First-principles data

Y4Se3SCl4 (Fmm2) | r2SCAN+D3(BJ) (remark: without LO-TO splitting) | highest Γ-point phonon frequency 281 cm^-1